1. interstitial N at the Σ5 (210)[001] symmetric tilt grain boundary in CsCl-type RuAl, 0.84 solute atoms per nm²: PBEsol (remark: not checked against measurements) E_seg (best site, relative to the matching site in bulk RuAl, negative if bound) -0.16 eV